formula & symmetry & case & theory & remark & result \\
\hline
ZnSnF6 & R-3 & (01-12) surface, ending in half a plane of F over 2 F and ZnSn & r²SCAN & - & surface energy σ 0.41 J/m2 \\
AgHg2BS4 & Pmn21 & (110) surface, ending in Ag over S & r²SCAN & - & tensile surface stress τ averaged over in-plane directions -0.2 N/m \\
gamma-MnP4 & - & sulfur on the phosphorus site, Wyck. 4a, frac. coords. 0.2 0.25 0.44 & r²SCAN with HSE06 band edges & further charges may be stable & number of unpaired electrons (q = +1) 0.00; number of unpaired electrons (q = 0) 1 \\
(110)-oriented cubic SnTa6Sb surface & Pm-3 & outermost layer half a plane of SnSb, subsurface 2 Ta & r²SCAN & - & outward displacement of the outermost Sn atoms relative to the slab centre -0.06 Å; outward displacement of the outermost Sb atoms relative to the slab centre -0.10 Å \\
Na2B12H12 & P21/c & neutral B vacancy, site 4e at 0.26 0.6 0.43, B-rich & r²SCAN & - & energy of formation 3.88 eV \\
tetragonal ZnAs2 & P43212 & selenium on the arsenic site, 8b position, fractional coordinates 0.0, 0.98, 0.87 & r²SCAN with HSE06 band edges & - & (+1/0) level relative to the valence band maximum 1.19 eV; (+1/0) level's depth below the conduction band minimum 0.54 eV \\
Ti5CuSb3 & P63/mcm & (10-11) surface, ending in half a plane of Ti2Cu over Sb & r²SCAN & - & outward displacement of the outermost Ti atoms relative to the slab centre -0.39 Å; outward displacement of the outermost Cu atoms relative to the slab centre -0.04 Å \\
B-Ta2O5 & - & arsenic interstitial defect & HSE & further charges may be stable & (+5/+3) level relative to the valence band maximum 2.72 eV; (+5/+3) level's depth below the conduction band minimum 1.98 eV; (+3/-1) level relative to the valence band maximum 3.67 eV; (+3/-1) level's depth below the conduction band minimum 1.03 eV \\
cubic Laves phase LaAl2 & Fd-3m & (111) surface, ending in Al over La and, on the other side, ending in La over 3 Al & r²SCAN & - & average surface energy of the two slab faces 1.24 J/m2; mean tensile surface stress averaged over in-plane directions 2.3 N/m \\
Al2GeO4F2 & Pnma & Cr on Al's site & r²SCAN with HSE06 band edges & further charges may be stable & spectral width of the emission at T = 300 K (e⁻ capture, initial q = +1) 0.77 eV \\
monoclinic ZnNaPO4 & P21/c & lithium on the zinc site, at the allowed chemical potentials that minimize its formation energy & r²SCAN with HSE06 band edges & further charges may be stable & formation energy for EF in the middle of the band gap 0.33 eV \\
Sr3Te2S & I4/mmm & Te vacancy & DD-RSH-CAM & further charges may be stable & (+2/+1) level relative to the valence band maximum 1.36 eV; (+2/+1) level's depth below the conduction band minimum 1.67 eV; (+1/0) level relative to the valence band maximum 2.36 eV; (+1/0) level's depth below the conduction band minimum 0.67 eV \\